Calculated properties

silanol-terminated SiO2(101) in the α-cristobalite structure, α_OH = 4.9 OH/nm² (single silanols only), reaction O-SiMe3* + O3 → O-SiMe2(OOOMe)* (oxidant's insertion; following O-H* + SiMe3(NMe2) → O-SiMe3* + HNMe2; the grafted Si is bonded to one O of the surface), lateral cell area of 1.63 nm² | RPBE//r²SCAN+rVV10 (remark: not checked against measurements; one determinant describes ozone poorly) | ΔE‡ (from the adsorbed state): 1.24 eV | E_TS − E(separated reactants): 1.36 eV | E_a,rev: 3.51 eV | E_a,overall (largest energy increase from any state to a later one): 1.36 eV
otherwise H-covered 2×1 Si(001) under an in-plane strain of +1.5%, reaction Cl* + H* → HCl(g) (recombinative desorption) at neighbouring atoms of two dimers in one row (Si-Cl and Si-H), lateral cell area of 2.44 nm² | rev-vdW-DF2//r²SCAN+rVV10 (remark: r2SCAN+rVV10 missed its lab check on barriers; a lower path may exist) | E_a: 2.74 eV | barrier for the back reaction of the adsorbed products: -0.13 eV | overall barrier height, largest energy difference between any state and a later, higher one, counting desorption: 3.08 eV